First-principles data

| crystal | symmetry | system | method | remark | result |
|---|---|---|---|---|---|
| WPt6In | P4/mmm, #123 | neutral indium-on-platinum antisite defect (next to 4 In and 8 Pt), 32-atom supercell, elemental reference states | HSE | doubtful: it includes the strain energy of another functional's geometry | formation enthalpy 1.02 eV |
| Pt4Ni5(100) | I4/mmm, #139 | 15.6 Å thick film | r²SCAN | - | magnetization M 0.64 μ_B/atom |
| Ca2Rh6B(111) | Fm-3m, #225 | 14.0 Å thick film | BEEF-vdW | - | work function 4.13 eV |
| SnPtS2Se2 | C2/m | sheet, 1 layer | HSE06+D3 | - | fraction of incident light absorbed by the unsupported film at 589 nm 0.017 %; fraction of incident light absorbed by the unsupported film at 193 nm 12.36 % |
| Sr2AgBi(110) | Fm-3m, #225 | 5.6 Å thick film | HSE12s | - | valence band maximum below the vacuum level 2.94 eV |
| BaIrNiAs2 | I-4m2, #119 | - | r²SCAN | - | DOS near EF (about ±0.4 eV) 0.802 states/eV per atom |
| SnGe4Si | P3m1, #156 | substitutional bismuth on the germanium site (next to 1 Si and 3 Sn), 1 out of 16 | r²SCAN | - | cell length a 4.145 angstrom; c-axis lattice parameter 10.14 angstrom; mean distance between the dopant and its 4 nearest neighbours 2.780 angstrom; atomic volume change ΔΩ/Ω0 3.734 % |
| Cu2SiTe3(100) | Imm2, #44 | 4.2 Å thick film | HSE | doubtful: it includes the strain energy of another functional's geometry | surface energy γ 0.24 J/m2 |
| Pb2SeO4F2(001) | C2/c, #15 | 8.3 Å thick film | DFT-LDA | - | calculated bandgap 3.20 eV |
| Pb2CdSeTe2 | P3m1, #156 | - | PET-MAD-S 1.6 (machine-learned potential) | - | formation energy per atom -0.54 eV/atom |
| Ta2Ru | P4/mmm | (110) surface, 4.5 Å film | BEEF-vdW | - | calculated bandgap 0.00 eV |
| TaV2Si6(001) | C222, #21 | 19.2 Å thick film | r²SCAN | - | average nearest-neighbor distance 2.484 angstrom; slab thickness between the outermost nuclei 17.30 angstrom; shortest interatomic distance 2.418 angstrom |
| TaNi8 | I4/mmm, #139 | substitutional iron on the nickel site (next to 11 Ni and 1 Ta), 1 out of 24 | PET-OMat-S (machine-learned potential) | - | substitutional energy 0.09 eV |
| ZrNb2N(100) | P4/nmm, #129 | 8.2 Å thick film | MS0 | doubtful: it includes the strain energy of another functional's geometry | surface energy γ 2.40 J/m2 |
| B5P2AsSb2 | C2 | (100) surface, 3.8 Å film | r²SCAN | - | surface energy γ 1.61 J/m2 |
| TaNi2P2 | P-3m1, #164 | - | GGA-PBEsol | - | DOS near EF (about ±0.2 eV) 0.545 states/eV per atom; shear modulus (VRH average) 65.08 GPa; modulus of elasticity (Hill average) 176.9 GPa; single-crystal elastic constant C11 314.3 GPa; single-crystal elastic constant C12 149.2 GPa; single-crystal elastic constant C13 161.9 GPa |
| Cd2MgZnO4 | P1, #1 | - | r²SCAN | - | average nearest-neighbor distance around Mg (CN = 4) 1.972 angstrom |
| KCaSbI6 | P312 | - | MACE-MPA-0+D3(BJ) (machine-learned potential) | - | B0 14 GPa |
| hexagonal cesium trichlorovanadate(II) | - | (11-20) slab, 10.8 Å thick film | GGA-PBEsol | not the ground state | calculated bandgap 0.00 eV |
| Ni2MnFe | P4/mmm, #123 | - | PBEsol+DMFT | - | max. long-lived d moment (PM state) 2.764 μB; largest instantaneous d-electron local moment 3.162 μB |
| Rb5TlCl2Br4 | Cm | - | GGA-PBEsol | - | aggregate shear-wave velocity VS 1.398 km s⁻¹; θD^el 138.8 K |
| Ga3AlSiO8 | Cm, #8 | substitutional sulfur on the oxygen site (site 2 of 8), 1 out of 16 | r²SCAN | - | cell length a 12.33 angstrom; lattice parameter b 2.965 angstrom; c-axis lattice parameter 9.165 angstrom; mean distance between the dopant and its 3 nearest neighbours 2.199 angstrom; atomic volume change ΔΩ/Ω0 5.785 % |
| SiO2 (silicon(IV) oxide) | P2_12_12_1, #19 | substitutional lithium on the silicon site (site 1 of 2), 1 out of 8 | GAM | - | substitutional energy 10.19 eV |
| Y4SnC2Bi | P-6m2, #187 | - | r²SCAN | - | cell length a 3.666 angstrom; c-axis lattice parameter 15.57 angstrom; volumetric mass density 6.482 g cm⁻³; average nearest-neighbor distance 2.700 angstrom; shortest interatomic distance 2.477 angstrom |